{"formula": "H-terminated Si(110) (except at the reaction site)", "case": "reaction Si2H5* + H* → SiH2* + SiH4(g) (elimination from an adsorbed fragment; the group's SiH3 leaves with the other site's H, and its Si atom bonds to that site) at two bonded surface atoms (Si-Si2H5 and Si-H), computational cell spanning 1.25 nm^2", "xc": "r2SCAN+rVV10", "remark": "its k-points omit Γ, so the gap may be too wide", "vacuum-referenced LUMO level of the slab after the step and desorption of any gaseous product [eV]": -3.18}